A substitutional Co impurity at the Fe site in marcasite FeTe2 (25% Co-doped) was studied in PBE (remark: doubtful), where its lattice constant a equals 5.288 Å, its lattice constant b equals 6.259 Å, its lattice constant c equals 3.901 Å, its mean distance from the doped site to its 6 nearest neighbours equals 2.585 Å and its change in volume per atom equals 0.926 %. Sb substituting for Ge in ZnGeN2 (R3m) (1 in 7) was studied in PBEsol, where its lattice constant a equals 3.235 Å and its change in volume per atom equals 3.077 %. CaNiPI (R3m) was studied in PBE+D3(BJ), where its lattice constant a equals 3.852 Å, its lattice constant c equals 21.97 Å, its density equals 4.529 g/cm³, its mean distance to the nearest neighbour equals 2.619 Å and its mean spacing of the layers equals 7.324 Å. A substitutional In impurity at the Pd site (site 2 of 3) in PdPtS2 (Pmm2) (1 out of 6) was studied in PBE, where its lattice constant a equals 3.534 Å, its lattice constant b equals 6.206 Å, its lattice constant c equals 10.80 Å, its mean distance from the doped site to its 4 nearest neighbours equals 2.620 Å and its change in volume per atom equals 3.092 %. Within PBE+D3(BJ), ScSbSeTe2 (R3m) is found to have a lattice constant a of 4.056 Å, a lattice constant c of 29.21 Å, a density of 5.996 g/cm³, a mean distance to the nearest neighbour of 2.861 Å and a mean spacing of the layers of 9.736 Å. Within PBEsol, TaNb3V2C6 (C2/m) is found to have a lattice constant a of 10.18 Å, a lattice constant b of 3.084 Å, a lattice constant c of 8.701 Å, a density of 8.511 g/cm³, a mean distance to the nearest neighbour of 2.136 Å and a β of the conventional cell of 115.1 °. As measured, MgSe (phase not stated) has a density of 4.21 g/cm³. zinc-blende MgSe (F-43m) was studied in PBEsol, where its lattice constant a equals 5.936 Å, its density equals 3.279 g/cm³, its mean distance to the nearest neighbour equals 2.571 Å and its mean distance from Mg to its 4 nearest neighbours equals 2.571 Å. Within PBE, a substitutional As impurity at the P site (site 3 of 3) in a sheet of SiP (1 out of 18) is found to have a lattice constant a of 3.544 Å, a lattice constant b of 20.59 Å, a height between the outermost atoms of 4.891 Å, a mean distance from the doped site to its 3 nearest neighbours of 2.391 Å and a change in area per atom of 0.448 %.